Simulation summary

crystal & system & theory & remark & result \\
\hline
bare tetragonal SrTiO3(001), TiO2-ended & ordered monolayer of the alcohol C8H18O (R-OH → RO* + H*, R = octyl, H* on a surface anion), 1-molecule cell, 3.3 molecules/nm² & optB88-vdW on rev-vdW-DF2 geometries & this kind of calculation missed its lab check; such changes were mostly too negative & coating-induced work function change Δφ from the vacuum level shift under flat-band conditions -0.67 eV \\
a-InGaZnO (In:Ga:Zn = 1:2:1) & O atom (neighbours Ga at 1.80 Å (which has 4 O), Zn at 1.90 Å (4 O), Zn at 1.93 Å (4 O)), defect-free quenched configuration #6, spectral broadening 1 eV, measured ZnO peak used as the energy calibration standard & r2SCAN with half a core hole & such values missed their lab check; a learned potential made the glass & X-ray absorption onset E_onset at the O K edge (0.25 Mb criterion) 532.67 eV; spectral centroid E_c of the oxygen K-edge absorption in the range 528 to 548 eV 538.95 eV; oxygen K-edge absorption peak energy (1st of 2 peaks) 535.1 eV; photon energy of O K-edge absorption peak 2 of 2 538.3 eV \\